crystal; space group; theory; hole conductivity effective mass (directional harmonic mean) [m0]
TeSeO4; Pmc21; GGA-PBEsol; 5.170